Computed values

The band of the torsion of OH bonded to Hf (one mode per cell) at the reacting site after the step O-Hf(OMe)3* + H2O → O-Hf(OH)(OMe)2* + MeOH (earlier: Hf(OMe)4 monomer binds at O-H and loses OMe as MeOH) on SiO2(101) (α-cristobalite, 4.9 single silanols/nm²) (1.6 nm² per periodic cell) was studied in rev-vdW-DF2 (remark: such values missed their lab check in r2SCAN+rVV10; the product may have lower forms; less sure, as it couples to atoms that were held), where its band position (harmonic approximation) equals 430 cm-1.